DFT results

Calculations on a neutral vacant nickel site in Ni7Pt [Fm-3m] (Wyckoff position 4a at (0, 0, 0), Ni-rich limit) with r2SCAN yield a defect formation energy without geometry optimisation of 1.41 eV and a change in total magnetic moment of -0.8 μ_B.
With r2SCAN, we obtain for a neutral Co vacancy in Co2AlSi2 [P-3m1] (Co-rich) a defect formation energy without geometry optimisation of 1.44 eV and a change in total magnetic moment of 0.0 μ_B.
Calculations on a neutral S vacancy in Dy2O2S [P-3m1] (S-rich) with r2SCAN yield a defect formation energy without geometry optimisation of 5.17 eV and a change in total magnetization ΔM (4f moments not counted) of 0.0 μ_B.
Calculations on a neutral vacant nickel site in NiCo2S4 [Fd-3m] (nickel-rich environment) with r2SCAN yield a defect formation energy without geometry optimisation of 1.83 eV and a change in total magnetic moment of 0.0 μ_B.
Calculations on a neutral vacant tin site in shandite Ni3Sn2S2 (Wyckoff position 3a at (0, 0, 0), Sn-rich limit) with r2SCAN yield a defect formation energy without geometry optimisation of 1.46 eV and a change in total magnetic moment of 0.0 μ_B.
With r2SCAN, we obtain for a neutral vacant boron site in BaAl(BO3)F2 [P-62c] (boron-rich environment) a defect formation energy without geometry optimisation of 11.87 eV and a change in total magnetic moment of 1 μ_B.
Calculations on a neutral vacant copper site in NiCu3 [I4/mmm] (4d site (0, 0.5, 0.25), under Cu-rich conditions) with r2SCAN yield a defect formation energy without geometry optimisation of 1.49 eV and a change in total magnetic moment of 0.0 μ_B.
With r2SCAN, we obtain for a neutral vacant barium site in BaTiSi3O9 [P-6c2] (barium-rich environment) a defect formation energy without geometry optimisation of 12.22 eV.
Calculations on a neutral S vacancy in BaS2 [C2/c] (S-rich) with r²SCAN+rVV10 yield a defect formation energy without geometry optimisation of 1.39 eV and a change in total magnetic moment of 0.0 μ_B.
With r2SCAN, we obtain for a neutral vacant silver site in Ba2Ag2NiO2Se2 [I4/mmm] (silver-rich environment) a defect formation energy without geometry optimisation of 0.78 eV.
With r2SCAN, we obtain for a neutral vacant sulfur site in Bi2S6O21 [P-1] (2i site at (0.2, 0.67, 0.91), S-rich conditions) a defect formation energy without geometry optimisation of 13.02 eV and a change in total magnetic moment of 2 μ_B.
With r2SCAN, we obtain for a neutral vacant barium site in BaZnOS [Cmcm] (barium-rich environment) a defect formation energy without geometry optimisation of 8.27 eV and a change in total magnetic moment of 0.0 μ_B.
Calculations on a neutral vacant chromium site in Cr4Al11 [P-1] (2i site at (0.28, 0.85, 0.6), Cr-rich conditions) with r2SCAN yield a defect formation energy without geometry optimisation of 1.60 eV and a change in total magnetic moment of 2.3 μ_B.
With r2SCAN, we obtain for a neutral vacant iron site in Fe3SnGe2 [P6/mmm] (iron-rich environment) a defect formation energy without geometry optimisation of 0.89 eV and a change in total magnetic moment of 2.8 μ_B.
With r2SCAN, we obtain for a neutral vacant oxygen site in Sr2SnO4 [P42/ncm] (Wyckoff position 4a at (0.75, 0.25, 0), O-rich limit) a defect formation energy without geometry optimisation of 5.13 eV and a change in total magnetic moment of 0.0 μ_B.
Calculations on a neutral vacant iron site in Cu2FeGeS4 [I-42m] (iron-rich environment) with r2SCAN yield a defect formation energy without geometry optimisation of 1.77 eV and a change in total magnetic moment of 3.8 μ_B.